Crystal & Symmetry & Case & Functional & Remark & Result \\
\hline
BaSrPd$_2$P$_2$ (11$\bar{2}$0) surface & P$\bar{3}$m1, No. 164 & t$_{film}$ = 6.2 Å & WC & - & E$_{vac}$ − E$_F$ 2.75 eV \\
HfTeHI & R3m & nanosheet, thickness of 2 layers & HSE06+D3(BJ) & doubtful & electron affinity 2.15 eV \\
NiTa2O6 & P42/mnm & Fe substituting for Ni, 1 in 4 & r²SCAN & - & total magnetization of the cell 10 Bohr magnetons; maximum local spin moment 3.680 Bohr magnetons \\
Zn$_7$CdS$_6$Te$_2$ & P3m1 & neutral sulfur vacancy defect (site 3 of 6), supercell size: 48 atoms, reference: pure elements & vdW-DF2 & doubtful: it includes the strain energy of another functional's geometry & formation enthalpy 2.98 eV \\
MnTe$_2$S$_6$ & C2/m & neutral manganese-on-tellurium antisite, 27-atom host supercell & HSE06 & - & calculated HOMO-LUMO energy gap ΔE$_{HL}$ 0.177 eV; total magnetization of the cell 12 Bohr magnetons; maximum local spin moment 3.574 Bohr magnetons \\
GaScMg & P6$_3$/mmc & neutral gallium-on-scandium antisite, supercell size: 36 atoms, reference: pure elements & PET-OMat-S (machine-learned potential) & - & formation enthalpy 1.43 eV \\
MnCdBr$_4$ & R-3m & - & rev-vdW-DF2 & - & maximum local spin moment 4.416 Bohr magnetons \\
LaY3Hf3ZrO14 & R-3m & - & r²SCAN & - & calculated energy gap 4.06 eV \\
Sn$_9$Y$_2$Mg & P4/mmm & - & HSE06 & - & density of states within about 0.4 eV of the Fermi energy 0.403 states/eV per atom \\
YAgSSe & P21 & - & PBEsol & - & formation energy from the elements -1.30 eV/atom \\
Cd$_2$Si$_2$P$_3$As & C2 & - & PBEsol & - & formation energy from the elements -0.17 eV/atom \\
Ga$_7$Cu$_5$Sc & Cm & - & PBEsol & - & density of states within about 0.4 eV of the Fermi energy 0.265 states/eV per atom \\
Ti2Zn5Sn & Pbam & Zr substituting for Ti, 1 in 8 & PET-OMat-S (machine-learned potential) & - & ΔE$_{sub}$ -0.26 eV \\
AuHS & Aem2 & nanosheet, thickness of 2 layers & optB88-vdW & - & ionization potential 4.94 eV \\
α-TeO$_2$ & P4$_1$2$_1$2 & gallium incorporated on the tellurium sublattice, 1/8 substitution & LDA & doubtful & total magnetization of the cell 0.128 Bohr magnetons; maximum local spin moment 0.013 Bohr magnetons \\
Al$_4$Pt$_2$RhRu & P4mm & (110) face, 10.9 Å thick film & r²SCAN & - & calculated energy gap 0.00 eV \\